Simulation summary

crystal, symmetry, system, theory, remark, result
"O vacancy with one H inside, in amorphous SnZnO (cation ratio Sn:Zn = 1:1)", -, mean across sites, DD-PBE0, "a learned potential made the glass; not checked against measurements; leaves out levels buried in the valence band, so may be too shallow; some of its traps are shallow in r2SCAN, and may ionise in a larger cell", "filled KS defect level referenced to the conduction-band minimum, charge -1 -1.70 eV"
the reaction Rh(acac)(cod)* → Rh(cyclo[CH2CH2CHCHCH2CHCHCH])(acac)* + H* on Rh(111) precovered with 5.7 CO per nm², -, "1.57 nm² cell, acac: acetylacetonate, cod: 1,5-cyclooctadiene", harmonic transition-state theory on rev-vdW-DF2, "this method missed its lab check on clean surfaces' barriers; any barrier to entering the layer is left out; may be too fast, as any rise to the separated fragments isn't counted", decadic logarithm of the reactive sticking coefficient at 300 °C in the absence of blocking by the layer 0.0
Si dangling bond back-bonded to three O atoms near the interface of SiO₂ on Si₀.₇₅Ge₀.₂₅(001) strained to Si, -, "3.6 Å into the amorphous SiO2 from interface 2, total charge 0, reaction: Si• + NH3 → Si-NH2 + H", r2SCAN+rVV10, one path at one site in one model; the bonds that change differ from those named; an end point may not be fully relaxed; the products have a lower arrangement; not checked against measurements, final-state energy relative to the isolated neutral dangling bond and gas-phase NH₃ -0.43 eV
gas-phase ion-pair formation e⁻ + C2F5CH=CH2 → C2F5⁻ + C2H3⁺ + e⁻, -, "parent molecule: 3,3,4,4,4-pentafluoro-1-butene", CCSD(T)//ωB97X-D3(BJ), not checked against measurements, 0 K thermochemical limit for the reaction 11.28 eV
"Al₀.₆₇Sc₀.₃₃N, layered hexagonal, buckling suppressed by constraint, Y dopant on 16.7% of cation sites", -, "in-plane lattice fixed to that of wurtzite (0001) at -1% biaxial strain, one Al₂₄Sc₁₆Y₈N₄₈ special quasirandom structure", r2SCAN+rVV10, not checked against measurements, ΔE vs. wurtzite film 224.6 meV per formula unit
bixbyite In₂O₃, No. 206, "defect pair of Al incorporated on the In sublattice and N incorporated on the O sublattice (AlIn–NO), charge +2, C1 symmetry, local vibrational mode: the 3rd highest of 3 found about its light atoms, in a phonon gap", r2SCAN, -, KE(defect Al)/KE(mode) 0.16; fractional contribution of a nearby indium atom to the kinetic energy of the mode (greater of 2 such contributions) 0.11; KE(defect N)/KE(mode) 0.09; fraction of the mode's kinetic energy on one O atom 1.85 Å from the defect Al atom 0.08; squared amplitude of the normalized mass-weighted eigenvector on a nearby In atom (smaller value of 2 such atoms) 0.07; fraction of the mode's kinetic energy on one O atom 1.93 Å from the defect Al atom 0.04
gaseous Sr(allyl)2, -, name: bis(allyl)strontium, G0W0@ωB97X-D3(BJ)//ωB97X-D3(BJ), not checked against measurements, "ionization energy of occupied level 8, counted from the highest, degenerate levels grouped 18.1 eV; ionization energy of occupied level 9, counted from the highest, degenerate levels grouped 21.0 eV; ionization energy of occupied level 10, counted from the highest, degenerate levels grouped 24.4 eV"
α-Ta, -, "diffusion of interstitial He, path: the lowest for long-range travel", PBEsol, this method missed its lab check, diffusion barrier at -1.5% volume change under isotropic (hydrostatic) strain 0.103 eV; diffusion barrier at +1.5% volume change under isotropic (hydrostatic) strain 0.088 eV; migration energy at -2% biaxial strain in the (110) plane for the most favorable orientation 0.086 eV; migration energy at +2% biaxial strain in the (110) plane for the most favorable orientation 0.098 eV; lowest migration barrier over all orientations with uniaxial stress along [100] giving -1% strain 0.103 eV; lowest migration barrier over all orientations with uniaxial stress along [100] giving +1% strain 0.107 eV
monoclinic ZnGaInO₄, No. 10, "W incorporated on the In sublattice (WIn), Ga and Zn ordered in rows, charge +2, spin 1/2, on the In site with 6 O at a mean 2.19 Å, about Ci symmetry, nucleus: Zn with 4 O at 1.96 to 2.06 Å, 3.58 Å from the atom with the most spin, mean of 2 alike", HSE06, sensitive to the k-mesh, ⁶⁷Zn quadrupolar coupling constant C_Q 10.1 MHz; quadrupole asymmetry parameter 0.24; Voronoi spin population of the atom 0.002 electrons; integrated s spin density inside the atomic PAW sphere 0.001 electrons; p contribution to the site's PAW-sphere spin magnetisation 0.001 electrons
amorphous Ga-Zn oxide (Ga:Zn = 2:1), -, "Zn atom (bonded to 5 O; to 6 O without the defect; 2.34 Å from the defect) at an O vacancy (charge 0; the missing O was bonded to 2 Ga and 1 Zn; nearest metals Ga at 1.5 Å, Ga at 1.5 Å, Zn at 2.3 Å, Ga at 2.9 Å and Ga at 3.3 Å)", LAK on r2SCAN geometries, such values missed their lab check; a learned potential made the glass, zinc-67 quadrupolar coupling C_Q 15.2 MHz
additional bismuth atom in the amorphous Ti₃₇Al₂₇C₃₆ matrix, -, "seeded in the largest open-volume sites and relaxed, site-averaged", RPBE on r2SCAN geometries, "not checked against measurements; a learned potential made the glass; an estimate, as the glass settled further at some sites", dissolution energy relative to bulk Bi 2.02 eV
"aminated monoclinic HfO2(001), with 3.8 bridging NH2 and 3.8 bridging OH per nm²", -, "surface O atom (bonded to 2 Hf, and to Hf of the adsorbate; 0.2 Å below the adsorbate-free surface's top heavy atom) beside reacted Hf(NMe2)4 (turned into C8H25HfN4 (with H from the slab, on N and O)), coverage 0.95 per nm²", r2SCAN+rVV10, "the surface is metastable, as it has a lower form; other products may be lower", minimum O–Hf bond length 2.03 Å; largest bonded O–Hf distance 2.08 Å; substrate–adsorbate bond distance d(O–Hf) 2.27 Å
the gas-phase dissociation HfF(NMe2)2⁺ → HfF(NMe2) + NMe2⁺ (rearranged), -, -, ωB97M-V//ωB97X-D3(BJ), not checked against measurements, dissociation energy (T = 0 K) 3.52 eV
gas-phase ion-pair formation e⁻ + VCl3(OtBu) → VCl2(OtBu)⁺ + Cl⁻ + e⁻, -, -, B2GP-PLYP-D3(BJ)//ωB97X-D3(BJ), not checked against measurements, 0 K thermochemical limit for the reaction 7.68 eV
reaction Ti(CH3)Cl3* → TiCl3* + CH3* on Al-terminated γ-TiAl(110) precovered with 3.7 CH3CH(CH2)CH3 per nm², -, supercell area of 1.37 nm², RPBE//rev-vdW-DF2, "the layer rearranges into a higher form than its reference, and a lower one may exist; the saddle has no imaginary mode on a rigid slab; may include a further rebuilding of the surface; the reactant is unbound in this method, so this means little", reaction barrier measured from the adsorbed reactant 0.61 eV
RuSi, Pm-3m, Na on Ru's site, PBEsol on r2SCAN geometries, not checked against measurements, dissolution energy of Na with elemental bulk Na and Ru as reference states 4.14 eV
aqueous cleavage of the Si-O bond of Si(CH₃)₂-O in the ring Si(CH₃)₂O(SiH₂O) (a cluster model of a low-k organosilicate) by OH⁻, -, "3 extra explicit H2O, [etchant] = 1 M, direct route, no adduct", r2SCAN-D4/SMD//B3LYP-D4, this method missed its lab check, largest free energy barrier at 25 °C measured from the reactants or any preceding minimum 35.6 kJ/mol; log10 of the Eyring rate constant per bond (s⁻¹) at 25 °C and 1 M etchant 6.6
monoclinic Ga₂O₃, -, "defect pair of Hf incorporated on the Ga sublattice and the Ga vacancy (HfGa–VGa), charge 0, spin 1, on the Ga site with 4 O at a mean 1.84 Å and the Ga site with 4 O at a mean 1.84 Å, about C2h symmetry, nucleus: Ga with 4 O at 1.83 to 1.88 Å, 3.28 Å from the atom with the most spin, mean of 4 alike", HSE06, the isotropic part lacks core polarization, ⁶⁹Ga isotropic hyperfine coupling -1.42 MHz; anisotropic part (A∥ − a_iso)/2 of the ⁶⁹Ga hyperfine interaction 0.20 MHz
wet-etch step in which aqueous H₂PO₄⁻ breaks the In-O bond of the In₂O₃ cluster model In(OH)₂(H₂O)-OIn(OH)₂(H₂O), -, "pathway with the entering group first bound to the metal, at 1 M etchant with 3 more explicit waters", ωB97M-V/SMD//B3LYP-D4, "this method missed its lab check; the change with temperature is unreliable; the metal has fewer neighbors than in many solids, so may react far more easily than its film; the metal may hold too few waters; ωB97M-V's barriers on metals are below measured ones; forms with a further bridge, which can be much lower, were left out", log10 of the Eyring rate constant per bond (s⁻¹) at 80 °C and 1 M etchant 6.3; log10 of the Eyring rate constant per bond (s⁻¹) at 160 °C and 1 M etchant 7.4
[Co(C₁₀H₁₂N₂O₈)]⁻ anion in water, -, "octahedral, singlet, ligand bound by 2 amine N and 4 carboxyl O; ligand, in any protonation state: ethylenediaminetetraacetate", ωB97M-V/SMD//B3LYP-D4 with no outer waters, -, IAO partial charge of Co 1.35 e; intrinsic atomic orbital charge on the ethylenediaminetetraacetate ligand -2.35 e
alpha-Ge, -, "defect pair of a substitutional S atom and a F interstitial defect (S_Ge–Fᵢ), total magnetization (μB): 1 for q = 0, 0 for q = -1", DD-r2SCAN, one charge is never the lowest (negative U); it has rearranged away from the named sites; such values missed their lab check, "vertical excitation energy from the defect level to the CBM, initial charge state -1 0.56 eV; classical (Franck-Condon) emission energy for radiative hole capture at charge -1 0.15 eV"
tetragonal MoSi₂, No. 139, Cr interstitial defect (Crᵢ), PBEsol on r2SCAN geometries, not checked against measurements; may not be converged with the cell's size, "dissolution energy of Cr, referenced to bulk Cr 5.78 eV"
"aqueous Hf(OH)F₂-OHf(OH)₃ + H₃PO₄ reaction (Hf–O cleavage, HfO₂ cluster model)", -, "pathway with the entering group first bound to the metal, at 1 M etchant with 3 more explicit waters", PBE0-D3(BJ)/SMD//B3LYP-D4, "this method missed its lab check; the change with temperature is unreliable; the metal has fewer neighbors than in many solids, so may react far more easily than its film; the metal may hold too few waters; ωB97M-V's barriers on metals are below measured ones; forms with a further bridge, which can be much lower, were left out", log10 of the Eyring rate constant per bond (s⁻¹) at 80 °C and 1 M etchant 5.3; log10 of the Eyring rate constant per bond (s⁻¹) at 160 °C and 1 M etchant 6.2
"La-doped polar orthorhombic HfO₂ (Pca2₁) with La on 6.25% of cation sites, compensating vacancies on 1.56% of O sites, and the dopants filling adjacent cation planes normal to b in turn", -, "zero stress, Hf₃₀La₂O₆₃ supercell, homogeneous switching via Pbcm with O atoms crossing the cation planes", r2SCAN, the same calculation in r2SCAN+rVV10 missed its lab check; real films switch at far lower fields, "forward intrinsic coercive field (maximum-slope estimate from the switching path) 19.2 MV/cm; ideal coercive field from the steepest point of the switching energy profile, backward 18.8 MV/cm"